Calculated properties

HSE06 hybrid DFT predicts that KCoMn2O6 (P-31m) (temperature: 300) has a share of the heat-carrying phonons' scattering that is by four-phonon collisions at 300 K by the Boltzmann equation in HSE06 of 8.8 % and a free path beyond which half of the heat is carried at 300 K by the Boltzmann equation in HSE06 of 35.2 nm.
HSE06 hybrid DFT gives hexagonal radium nickel oxide (RaNiO3) (P63/mmc, #194) (temperature: 300) a share of the heat-carrying phonons' scattering that is by four-phonon collisions at 300 K by the Boltzmann equation in HSE06 of 16.4 % and a free path beyond which half of the heat is carried at 300 K by the Boltzmann equation in HSE06 of 30.7 nm.
HSE06 hybrid DFT gives rhombohedral molybdenum fluoride (MoF3) (R32, #155) (temperature: 300) a share of the heat-carrying phonons' scattering that is by four-phonon collisions at 300 K by the Boltzmann equation in HSE06 of 17.9 % and a free path beyond which half of the heat is carried at 300 K by the Boltzmann equation in HSE06 of 20.5 nm.